{"compound": "W(110) surface with a 1/2 ML (2×1) oxygen overlayer in threefold sites", "system": "Mo atom (in ClMoO2; bonded to 2 O and Cl, and to 2 W of the surface) of reacted MoO2Cl2 (split into ClMoO2 (on W) and Cl (on W)), 0.88 nm⁻² coverage", "method": "RPBE ΔSCF on r2SCAN+rVV10 geometries", "remark": "not checked against measurements; other products may be lower; less sure for a transition metal in a compound", "core-level Mo 3d5/2 binding-energy shift (relative to Mo bonded to 2 O and 2 Cl in gaseous MoO2Cl2, after adding the adsorbate-free surface's work function) [eV]": -5.42}
{"compound": "(101) surface of α-cristobalite SiO2 with 4.9 Q³ silanols/nm²", "system": "band of the symmetric C-H stretch of CH2 bonded to C and O (the lower in wavenumber of 2 such; one mode per cell) at the reacting site after the step O-HfCl3* + glycol → O-HfCl2(OCH2CH2OH)* + HCl (earlier: HfCl4 binds at O-H and loses Cl as HCl), in-plane cell area of 1.6 nm²", "method": "DFT (PBEsol)", "remark": "another conformer than in r2SCAN+rVV10; the product may have lower forms", "mean length of the stretching bonds [Å]": 1.108}
{"compound": "rhombohedral lanthanum aluminum oxide", "system": "interstitial carbon atom (C_i)", "method": "hybrid DFT (HSE06)", "remark": "a lower state may be missing; a further charge may be stable; this method missed its lab check", "highest stable charge [e]": 4, "lowest stable charge [e]": -2}
{"compound": "substitutionally Sb-doped MgZnO2 (Pmc21, 6.25% of Zn sites, 1.3×10²¹ cm⁻³)", "system": "long-range-ordered alloy, q = 0 dopant with periodic images, r2SCAN lattice of the undoped host, site point group m, no SOC", "method": "TASK on r2SCAN geometries", "remark": "not checked against measurements; another form is close in energy, and other methods may prefer it; dopant states pin the Fermi level, so the carrier count is an estimate", "Fermi level above the conduction band edge (undoped host with as many electrons in rigid bands) [eV]": 0.695, "density of states at the Fermi level (undoped host with as many electrons in rigid bands) [per eV per cm³]": 1.7e+21}